First-principles data

Compound	Space group	Theory	Result
Na2PdS2	Immm	r²SCAN	lowest optical phonon at the zone centre (negative if imaginary) 103.5 cm⁻¹; mean electronic relative permittivity 6.224; long-wavelength refractive index (mean over directions) 2.495
Al4YMg	Immm, no. 71	GGA-PBEsol	volume 19 Å³/atom